We ran DD-PBE0 on O2 Si1 [No. 4] (applied [100]–[010] shear of +4.5%) and found that its theoretical band gap is 10.28 eV. As measured, unstrained O2 Si1 (phase not stated) has a band gap of 9.0 eV (indirect). When F3 O1 Pd1 [No. 12] is calculated with HISS, the theoretical band gap is 0.00 eV. When Bi4 Pt4 Ti3 [No. 121] (-1% isotropic strain within the (100) plane) is calculated with GW (G0W0 from HSE06), the theoretical band gap is 0.72 eV. We ran DD-RSH-CAM on Cd4HfSiO8 [P2/m] and found that its theoretical band gap is 3.59 eV.